| compound | symmetry | functional | volume [Å³/atom] |
|---|---|---|---|
| ZnGeTeO6 | P312 | r2SCAN+rVV10 | 10.7 |